Computed values

HgMnGa4Se8 in C2 by r2SCAN+rVV10 -> electron effective mass mn* (density of states) 0.17 m_0, effective DOS Nc (T = 300 K) 1.8e+18 cm⁻³, energy separation to the next conduction band of the same spin 0.72 eV, hole effective mass mh* 2.2 m_0, valence band DOS mass 5.3 m_0, VB effective density of states at 300 K 3.1e+20 cm⁻³